{"compound": "tetragonal BaAgSF", "space_group": "P4/nmm, #129", "system": "(100) slab, 16.8 Å film", "method": "HISS", "electron affinity [eV]": 1.99}